r2SCAN run on TiNb3Co2Si4 (C2) finished: average nearest-neighbor distance at the 15-coordinate Ti site = 2.900 angstrom
PBEsol run on Ti2V6SiGe3 (C2) finished: average nearest-neighbor distance at the 15-coordinate Ti site = 2.891 angstrom